4H-SiC in P63mc, B migration by the vacancy mechanism, path: the lowest for long-range travel within one plane, on C's site, paired with a vacancy of C, charge +1; HSE06 hybrid DFT (remark: not checked against measurements); E_mig: 5.31 eV